First-principles data

According to DFT-r2SCAN, La₆AuZn₅ (Immm) has a G-modulus of 25.2 GPa, a modulus of elasticity of 65.2 GPa, a Poisson's ratio (μ) of 0.29, a calculated density of 7.07 g/cm^3, a bulk modulus B of 52.8 GPa and a universal anisotropy index (5G_V/GR + KV/KR − 6) of 0.52.

According to DFT-r2SCAN, NbRuRhIr (Pmmm) has a G-modulus of 174 GPa, a modulus of elasticity of 438 GPa, a Poisson's ratio (μ) of 0.26, a calculated density of 13.9 g/cm^3, a bulk modulus B of 301 GPa and a universal anisotropy index (5G_V/GR + KV/KR − 6) of 0.53.

According to DFT-r2SCAN, V₂Cr₃Si₃ (Ibam) has a G-modulus of 115 GPa, a modulus of elasticity of 262 GPa, a Poisson's ratio (μ) of 0.14, a calculated density of 5.59 g/cm^3, a bulk modulus B of 121 GPa and a universal anisotropy index (5G_V/GR + KV/KR − 6) of 0.12.

According to DFT-r2SCAN, LaTiTa₃O₁₁ (C2) has a G-modulus of 70.4 GPa, a modulus of elasticity of 187 GPa, a Poisson's ratio (μ) of 0.33, a calculated density of 7.31 g/cm^3, a bulk modulus B of 181 GPa and a universal anisotropy index (5G_V/GR + KV/KR − 6) of 1.1.

According to DFT-r2SCAN, AgTi₂(PO₄)₃ (R-3c) has a G-modulus of 57.6 GPa, a modulus of elasticity of 152 GPa, a Poisson's ratio (μ) of 0.32, a calculated density of 3.49 g/cm^3, a bulk modulus B of 139 GPa and a universal anisotropy index (5G_V/GR + KV/KR − 6) of 0.19.

According to DFT-r2SCAN, Zr4Fe3Al16 (P4/mmm) has a G-modulus of 75.1 GPa, a modulus of elasticity of 183 GPa, a Poisson's ratio (μ) of 0.22, a calculated density of 4.28 g/cm^3, a bulk modulus B of 109 GPa and a universal anisotropy index (5G_V/GR + KV/KR − 6) of 0.13.

According to DFT-r2SCAN, CaLaCu₂ (P2₁/m) has a G-modulus of 15.6 GPa, a modulus of elasticity of 41.7 GPa, a Poisson's ratio (μ) of 0.34, a calculated density of 5.20 g/cm^3, a bulk modulus B of 39.8 GPa and a universal anisotropy index (5G_V/GR + KV/KR − 6) of 1.8.

According to r2SCAN+rVV10, Na₂SnSe₃ (P2₁/c) has a G-modulus of 9.0 GPa, a modulus of elasticity of 23.1 GPa, a Poisson's ratio (μ) of 0.29, a calculated density of 4.07 g/cm^3, a bulk modulus B of 17.9 GPa and a universal anisotropy index (5G_V/GR + KV/KR − 6) of 0.83. When Na2SnSe3 (orthorhombic) is measured, the density is 3.86 g/cm³ (single crystal, calculated from X-ray cell).

According to r2SCAN+U, InCrF₄ (C2/c) has a G-modulus of 24.1 GPa, a modulus of elasticity of 59.9 GPa, a Poisson's ratio (μ) of 0.24, a calculated density of 4.70 g/cm^3, a bulk modulus B of 38.7 GPa and a universal anisotropy index (5G_V/GR + KV/KR − 6) of 2.9.

At the DFT-r2SCAN level, YScO₂(O₂) (Cm) shows a G-modulus of 74.7 GPa, a modulus of elasticity of 196 GPa, a Poisson's ratio (μ) of 0.31, a calculated density of 4.67 g/cm^3, a bulk modulus B of 171 GPa and a universal anisotropy index (5G_V/GR + KV/KR − 6) of 0.85.

According to DFT-r2SCAN, Ag₂MnSnS₄ (I-4) has a G-modulus of 14.1 GPa, a modulus of elasticity of 39.2 GPa, a Poisson's ratio (μ) of 0.39, a calculated density of 4.55 g/cm^3, a bulk modulus B of 57.4 GPa and a universal anisotropy index (5G_V/GR + KV/KR − 6) of 1.0. In the lab, Ag2MnSnS4 (agmantinite, orthorhombic, Pmn21) shows a density of 4.574 g/cm³ (natural mineral, from X-ray cell).

At the DFT-r2SCAN level, AuSbAs (P2₁3) shows a G-modulus of 32.1 GPa, a modulus of elasticity of 86.2 GPa, a Poisson's ratio (μ) of 0.34, a calculated density of 9.55 g/cm^3, a bulk modulus B of 90.1 GPa and a universal anisotropy index (5G_V/GR + KV/KR − 6) of 0.21.